ωB97M-V//PBE0-D3(BJ) gives the gas-phase reaction GeH3(SH) → GeH2 + H2S (remark: not checked against measurements) a single-step enthalpy barrier at 298 K of 208.8 kJ mol⁻¹, a single-step barrier height in Gibbs free energy at 298 K and 1 bar of 207 kJ mol⁻¹, a single-step barrier height in Gibbs free energy at 500 K and 1 bar of 206 kJ mol⁻¹ and a single-step barrier height in Gibbs free energy at 700 K and 1 bar of 205 kJ mol⁻¹.

HSE06 (partly with r²SCAN force constants) + T-matrix and Boltzmann transport predicts that arsenic replacing gallium in corundum-type Ga₂O₃ (uncharged defects at 1E20/cm3, 300 K, relaxation-time approx.) (remark: the same calculation in r2SCAN missed its lab check; may not be converged in the phonon mesh) has an upper cutoff frequency for 50% of the cumulative phonon thermal conductivity of 2.5 THz and a phonon mean free path (MFP) at which cumulative κ reaches 50% of the total of 44 nm.